Computed values

amorphous Al$_2$O$_3$ with 7.2 OH/nm², reaction MoCl5 → MoCl4* + Cl* at a full inhibitor layer of dichlorodimethylsilane (bound by SiMe2Cl2 + H* → SiC2H6Cl* + HCl; 3.6 per nm²), A = 1.11 nm², P = 10 Pa by transition-state theory on optB88-vdW//r2SCAN+rVV10 (remark: not checked against measurements; a surface atom is drawn up, over an unknown barrier; an inhibitor lifts off the surface, over an unknown barrier; from a constrained structure, not a true saddle; includes a rearrangement of the surface; one patch of a glass that a learned potential made; other bonds change too; the slab has a lower form; the top may be a constrained point on the way into the layer; with estimated vibrations) => lg(k/s⁻¹) for the reaction starting from the adsorbed state, 400 °C -15.1
α-cristobalite SiO2(101) with 4.9 F per nm², after adsorbing 4.9 HF per nm², removal of one surface atom as H2O(g), 1.63 nm² cell by rev-vdW-DF2//r2SCAN+rVV10 (remark: not checked against measurements; a rebuilt layer, which a real surface needn't reach; an upper bound) => energy required for removal at the least strongly held site found, any ligands being taken from the surface 0.28 eV
reduced-density amorphous InGaZnO$_4$ (ρ = 5.53 g cm⁻³), O atom (bonded to 2 In and 1 Ga; to 2 In and 2 Ga without the defect; 2.48 Å from the defect) at an O vacancy (charge +2; the missing O was bonded to 2 In and 1 Zn; nearest metals In at 2.2 Å, In at 2.4 Å, Zn at 2.6 Å, Zn at 3.7 Å and Zn at 3.7 Å) by LAK on r2SCAN geometries (remark: such values missed their lab check; a learned potential made the glass) => ¹⁷O NMR quadrupolar coupling parameter C_Q -4.64 MHz
the aqueous conversion of C3H6NO2S⁻ (singlet, protonated at thiol S) to C3H6NO2S⁻ (singlet, protonated at amine N), ligand, in any protonation state: L-cysteinate by ωB97M-V/SMD//B3LYP-D4 with no outer waters (remark: not checked against measurements) => standard free energy change ΔG° at 25 °C 23.8 kJ mol⁻¹
W at the (11-23)[1-100] symmetric tilt grain boundary in hcp Ru, substitutional at Ru site, 3.63 solute atoms/nm² by DFT-r2SCAN => minimum W-Ru internuclear distance 2.64 Å, Q$_{Bader}$ of solute W 0.86 e, increase in normal expansion over the pure, solute-free grain boundary 0.04 Å
free pair of neutral germanium and lutetium atoms, lowest state found, positive when the dipole vector (− to +) points toward Lu by scalar-relativistic r2SCAN => μ at 0.35 Å separation -0.16 D, μ at 0.4 Å separation 2.11 D, μ at 0.45 Å separation 2.26 D, μ at 0.5 Å separation 2.28 D, μ at 0.6 Å separation 3.87 D, μ at 0.7 Å separation 4.66 D
the second intermediate in the aqueous cleavage of the Si-O bond of SiF3-OSi(OH)3 (a cluster model of SiO2) by HO2⁻ (keeping its O-O bond), 3 further explicit waters, etchant at 1 mol/L, associative path; at this point: adduct by B3LYP-D4/C-PCM => distance between the central Si and the leaving O 1.644 Å
diamond cubic elemental silicon, substitutional iron, q = -1, 1 unpaired spin, defect density 1e20 cm⁻³, without phonon-carrier scattering by HSE06 (partly with r2SCAN force constants) + T-matrix and Boltzmann transport (remark: the same calculation in r2SCAN missed its lab check on dopants that give free carriers; leaves out scattering by the defect's spin or reorientation; rough, as its electronic state depends on the k-points) => lattice thermal conductivity at 300 K with defect scattering from the mass difference only 131 W m⁻¹ K⁻¹, lattice thermal conductivity at 300 K with defect scattering from force-constant changes only 51.2 W m⁻¹ K⁻¹
amorphous In-Ga-Zn oxide (In:Ga:Zn = 2:1:1), O atom (bonded to 2 In and 1 Ga; 2.38 Å from the defect) at an O vacancy (charge +2; the missing O was bonded to 3 In and 1 Zn; nearest metals Zn at 2.1 Å, In at 2.2 Å, In at 2.8 Å, In at 2.9 Å and Ga at 3.1 Å) by HSE06 on r2SCAN geometries (remark: such values missed their lab check; a learned potential made the glass; includes a lasting rearrangement of the glass) => ¹⁷O NMR quadrupolar coupling parameter C_Q 5.39 MHz
CaF$_2$ (111), reaction Ca(CH3)* + F* + Al(CH3)3(g) → Ca(CH3)2* + AlF(CH3)2(g) at a top Ca atom (originally bonded to 7 F), surface unit cell of 1.52 nm² by RPBE//r2SCAN+rVV10 (remark: not checked against measurements) => ligand-uptake reaction energy 1.19 eV
gaseous HfCl(NMe2)2, name: chlorobis(dimethylamido)hafnium by ωB97M-V without VV10//ωB97X-D3(BJ) (remark: not checked against measurements) => static isotropic electronic polarizability α$_{iso}$ 20.2 Å³
P at the Σ5 (210)[001] symmetric tilt grain boundary in fcc Cu, 1.17 solute atoms per nm² by RPBE (remark: the same calculation in r2SCAN missed its lab check) => segregation energy at the most stable site, relative to the most stable site in bulk Cu (negative = bound) -0.79 eV